Simulation summary

According to MACE-MPA-0 (machine-learned potential), La2NbAsO8 in I-4m2 (-1% (100) biaxial strain) has a volume per atom of 16.0 Å³/atom.
According to MACE-MPA-0 (machine-learned potential), La4PdAg3 in P4/mmm has a volume per atom of 27.3 Å³/atom.